Simulation summary

According to hybrid DFT (HSE06), H interstitial near the amorphous HfO2/amorphous SiO2 interface (amorphous HfO2 layer, 1.8 Å away from interface 1, bonded to 1 oxygen when the charge is +1 and to 2 hafnium when it is -1) (remark: one site in one model; shallow levels aren't counted; its depth differs with its charge) has a preferred charge state for a Fermi level at the valence band top of amorphous HfO2 of 1 e and a stable defect charge for the Fermi level at the bottom of the conduction band of amorphous HfO2 of -1 e.